r²SCAN+rVV10 run on Ru(0001), with a quarter layer of O in hcp hollows (2×2), Si atom (in Cl2Si; bonded to 2 Cl, and to O and Ru of the surface) of reacted SiHCl3 (split into Cl2Si (on O and Ru), H (on Ru) and Cl (on Ru)), coverage 0.99 per nm² (remark: other products may be lower) finished: Si-Cl bond length (min) = 2.05 Å, largest bond length d(Si–Cl) = 2.19 Å, distance from adsorbate Si to the bonded surface O atom = 1.61 Å, distance from adsorbate Si to the bonded surface Ru atom = 2.38 Å, z − z(top heavy atom of the adsorbate-free surface) = 1.0 Å
r²SCAN+rVV10 run on α-cristobalite SiO2(101) surface with 4.9 single silanol groups per nm², Si atom (in Cl2Si; bonded to 2 Cl, and to O of the surface) of the adsorbed product of the step O-Si(nPr)Cl2* + H → O-SiCl2* + C3H8 (earlier: Si(nPr)Cl3 binds at O-H and loses Cl as HCl), at a coverage of 0.61/nm² (remark: the product may have lower forms) finished: Si-Cl bond length (min) = 2.05 Å, largest bond length d(Si–Cl) = 2.06 Å, distance from adsorbate Si to the bonded surface O atom = 1.62 Å, z − z(top heavy atom of the adsorbate-free surface) = 1.3 Å